{"compound": "cubic CoSi2", "space_group": "Fm-3m", "system": "Si on Co's site paired with one Co vacancy", "method": "PBEsol + transition-state theory with r2SCAN vibrations", "remark": "the same calculation in r2SCAN missed its lab check on diffusion in compounds; the vibrations may not be converged with the k-points", "base-10 logarithm of the defect diffusivity in cm²/s at 300 °C": -21.1}